Simulation summary

Formula; Space group; Theory; Shear modulus [GPa]; Young's modulus [GPa]; experiment
Ta3Pd7Au2; I4/mmm, tetragonal; DFT-r2SCAN; 84; 225; -
FeRh5Ga4; P4/mmm, tetragonal; DFT-r2SCAN; 82; 218; -
CaCu2Si; P6_3/mmc, hexagonal; DFT-r2SCAN; 44; 110; -
SrWO4; P4/nbm; r2SCAN+rVV10; 38; 98; -
TlCu4Se3; P4/mmm, tetragonal; r2SCAN+rVV10; 20; 53; -
ullmannite-type PdSbS; P2_13, cubic; DFT-r2SCAN; 37; 98; -
hexagonal WSi2; P6_222, hexagonal; r2SCAN+rVV10; 169; 410; WSi2 (I4/mmm): shear modulus 204 GPa, Young's modulus 468 GPa
SrBi5O9; P1, triclinic; r2SCAN+rVV10; 23; 61; -